Calculated properties

| compound | symmetry | method | result |
|---|---|---|---|
| V$_{5}$Ni$_{4}$Pt | P4/mmm | r2SCAN | (ρλ)_max (worst transport axis) 11.4 ×10⁻¹⁶ Ω m² |
| Sc4NiPd2 | R-3m | r2SCAN | (ρλ)_max (worst transport axis) 16.1 ×10⁻¹⁶ Ω m² |
| La$_{5}$MgS$_{8}$ | I$\bar{4}$ | r2SCAN | (ρλ)_max (worst transport axis) 72.0 ×10⁻¹⁶ Ω m² |
| Pd5Pt6Al | Immm | r2SCAN | (ρλ)_max (worst transport axis) 10.3 ×10⁻¹⁶ Ω m² |
| Fe$_{5}$Ni$_{7}$ | C2/m | r2SCAN | (ρλ)_max (worst transport axis) 11.9 ×10⁻¹⁶ Ω m²; transport spin polarization P$_{t}$ 81 % |
| FeNiRh | Imm2 | r2SCAN | (ρλ)_max (worst transport axis) 14.4 ×10⁻¹⁶ Ω m²; transport spin polarization P$_{t}$ 78 % |
| LaPd$_{3}$Si | P4mm | r2SCAN | (ρλ)_max (worst transport axis) 17.7 ×10⁻¹⁶ Ω m² |
| La$_{2}$RuAuIn | P2$_{1}$/m | r2SCAN | (ρλ)_max (worst transport axis) 30.1 ×10⁻¹⁶ Ω m² |
| Sc$_{2}$RuAl$_{3}$ | R$\bar{3}$m | r2SCAN | (ρλ)_max (worst transport axis) 13.4 ×10⁻¹⁶ Ω m² |
| Hf$_{6}$RuAs$_{2}$ | P$\bar{6}$2m | r2SCAN | (ρλ)_max (worst transport axis) 33.6 ×10⁻¹⁶ Ω m² |
| La2CuAu2 | C2/m | r2SCAN | (ρλ)_max (worst transport axis) 22.4 ×10⁻¹⁶ Ω m² |
| YAuZn | P6$_{3}$/mmc | r2SCAN | (ρλ)_max (worst transport axis) 13.1 ×10⁻¹⁶ Ω m² |
| SrAu$_{2}$Al | Pnma | r2SCAN | (ρλ)_max (worst transport axis) 28.6 ×10⁻¹⁶ Ω m² |
| CaRu$_{2}$Al$_{2}$B | P4/mmm | r2SCAN | (ρλ)_max (worst transport axis) 16.5 ×10⁻¹⁶ Ω m² |
| Sc3V3Ru10B4 | Amm2 | r2SCAN | (ρλ)_max (worst transport axis) 31.8 ×10⁻¹⁶ Ω m² |
| CaLaRhCu | Amm2 | r2SCAN | (ρλ)_max (worst transport axis) 26.7 ×10⁻¹⁶ Ω m² |
| EuCd2Sb2 | P-3m1 | r2SCAN+rVV10 | (ρλ)_max (worst transport axis) 473 ×10⁻¹⁶ Ω m²; transport spin polarization P$_{t}$ 43 % |
| MnRh$_{4}$Sn$_{2}$ | R$\bar{3}$m | r2SCAN | (ρλ)_max (worst transport axis) 35.6 ×10⁻¹⁶ Ω m² |
| TiCrGaC | P6$_{3}$mc | r2SCAN | (ρλ)_max (worst transport axis) 68.6 ×10⁻¹⁶ Ω m² |
| La$_{2}$Cu$_{6}$P$_{5}$ | I4/mmm | r2SCAN | (ρλ)_max (worst transport axis) 19.7 ×10⁻¹⁶ Ω m² |
| Sr$_{2}$Rh$_{4}$Sn$_{3}$ | Cmce | r2SCAN | (ρλ)_max (worst transport axis) 30.2 ×10⁻¹⁶ Ω m² |
| CaAuIn | P$\bar{6}$m2 | r2SCAN | (ρλ)_max (worst transport axis) 14.9 ×10⁻¹⁶ Ω m² |
| NbIrSi | P2$_{1}$/m | r2SCAN | (ρλ)_max (worst transport axis) 64.2 ×10⁻¹⁶ Ω m² |
| HfPd$_{9}$Ag$_{2}$ | P4/mmm | r2SCAN | (ρλ)_max (worst transport axis) 14.5 ×10⁻¹⁶ Ω m² |
| Zr$_{3}$Pd$_{4}$Zn$_{2}$ | C2/m | r2SCAN | (ρλ)_max (worst transport axis) 20.5 ×10⁻¹⁶ Ω m² |
| HfZrPt$_{4}$Al$_{2}$ | P$\bar{6}$m2 | r2SCAN | (ρλ)_max (worst transport axis) 28.1 ×10⁻¹⁶ Ω m² |
| Ca$_{2}$Pt$_{2}$In$_{3}$ | C2/m | r2SCAN | (ρλ)_max (worst transport axis) 25.6 ×10⁻¹⁶ Ω m² |
| Ta$_{2}$MnB$_{2}$ | P4/mbm | r2SCAN | (ρλ)_max (worst transport axis) 23.0 ×10⁻¹⁶ Ω m² |
| Ni$_{2}$CuAl | Cmmm | r2SCAN | (ρλ)_max (worst transport axis) 15.3 ×10⁻¹⁶ Ω m² |
| MoPd$_{2}$Zn | P4/mmm | r2SCAN | (ρλ)_max (worst transport axis) 24.8 ×10⁻¹⁶ Ω m² |
| Ca2Au3Al4Sn | P-4m2 | r2SCAN | (ρλ)_max (worst transport axis) 22.2 ×10⁻¹⁶ Ω m² |
| La$_{2}$YAu$_{3}$ | Cmmm | r2SCAN | (ρλ)_max (worst transport axis) 17.4 ×10⁻¹⁶ Ω m² |